Computed values

Calculations on the etch step (*Br)(*O)(*OH)2AlBr2 → the surface without it + AlBr3(g) (AlBr3 leaving; once the site has reacted with 3 HBr) on bare amorphous Al2O3 (at the Al that starts bonded to O at 1.86, O at 1.92, O at 1.96, Br at 2.42, Br at 2.60 and Br at 2.65 Å, whose 1.92 Å bond breaks, whose 1.86 Å bond breaks, whose 1.96 Å bond breaks, 1.11 nm² cell) with r2SCAN+rVV10 (remark: one patch of a glass that a learned potential made) yield a ΔE_ZPE to the separated products of -0.05 eV.
With r2SCAN+rVV10, we obtain for the etch step (*Ge)2(*GeH)Ge• + HF(g) → (*Ge)2(*GeH)GeF + H(g) (the dangling bond taking F from HF) on H-terminated Ge(100)-(2×1) (one H per dimer atom) (1.28 nm² surface cell) a ZPE(separated products) − ZPE(separated reactants) of -0.19 eV.
Calculations on the etch step (*O)2Si(OH)2 + HF(g) → (*O)SiF(OH)2 + *OH (HF breaking the Si-O back bond) on amorphous SiO2 slab with an areal density of 4.1 OH per nm² (Si site with initial Si–O bond lengths of 1.60, 1.63, 1.64 and 1.64 Å, cell area 1.45 nm²) with r2SCAN+rVV10 (remark: one patch of a glass that a learned potential made; one site of one small amorphous model; the surface is metastable, as it has a lower form) yield a zero-point energy correction to the reaction energy, from separated reactants to product of 0.07 eV.
Calculations on the etch step *Sn + *OH + HBr(g) → *Sn-Br + H2O(g) (HBr turning OH into H2O; once the site has reacted with 1 HBr) on bare rutile SnO2(110) slab (1.29 nm² surface cell) with r2SCAN+rVV10 (remark: sensitive to the slab's thickness) yield a ZPE(separated products) − ZPE(separated reactants) of 0.05 eV.
Calculations on the etch step (*Si)2(*SiH)Si• + XeF2(g) → (*Si)2(*SiH)SiF + XeF(g) (the dangling bond taking F from XeF2) on H-terminated Si(100)-(2×1) (one H per dimer atom) (1.18 nm² surface cell) with r2SCAN+rVV10 (remark: other bonds change too) yield a ZPE(separated products) − ZPE(separated reactants) of 0.00 eV.
Calculations on the etch step (*Ge)(*Si)(*SiCl)GeCl + H(g) → (*Ge)(*Si)GeHCl + *SiCl• (H• breaking the Ge-Si dimer bond, from the Ge side) on Si0.5Ge0.5(100)-(2×1), with one Cl on each dimer atom (at a site with one Ge that starts bonded to Cl at 2.16, Si at 2.41, Si at 2.47 and Ge at 2.44 Å, whose 2.47 Å bond breaks, 1.22 nm² cell) with r2SCAN+rVV10 (remark: one random arrangement of the alloy) yield a ZPE correction to the reaction energy (separated reactants → product) of 0.19 eV.